Calculated properties

[DFT-HSE06] SrCu2GeSe4 [I222]: high-frequency dielectric constant = 6.70, index of refraction (n) = 2.59, birefringence = 0.238, sub-bandgap reflectance = 0.196, electronic dipole polarizability = 30.3 Å³ per formula unit
[DFT-r2SCAN] HgCrO4 [Cmcm]: lattice vibrational free energy at 50 K = 66 meV per atom, lattice vibrational free energy at 100 K = 62 meV per atom, lattice vibrational free energy at 200 K = 47 meV per atom, lattice vibrational free energy at 298 K = 24 meV per atom, lattice vibrational free energy at 600 K = -83 meV per atom, lattice vibrational free energy at 1000 K = -278 meV per atom
[DFT-r2SCAN] β-ruthenium tetraphosphide [P1̄, triclinic]: peak center of the strongest Raman line = 218 1/cm, percentage share of the strongest Raman line in the spectrum's area = 13, scattering efficiency of the strongest Raman line = 1600 ×10⁻⁹ per cm per sr, Raman efficiency (total) = 12000 ×10⁻⁹ per cm per sr, directionally averaged high-frequency permittivity = 15.36
[DFT-r2SCAN] KNaO₅PrTa [P4/nmm, tetragonal]: max. phonon frequency = 853 1/cm, frequency of the highest longitudinal optical (LO) mode at the Γ point = 853 1/cm, mean phonon frequency = 305 1/cm, Debye temperature ΘD based on the mean phonon frequency ⟨ω⟩ = 585 K, maximum phonon gap = 61 1/cm, zero-point energy correction = 56.7 meV per atom